crystal & symmetry & system & theory & orientationally averaged effective hole mass (harmonic average) [m0] \\
\hline
In3PAs2 & Pm & Pm order with 44% unlike pairs & r2SCAN meta-GGA & 0.079 \\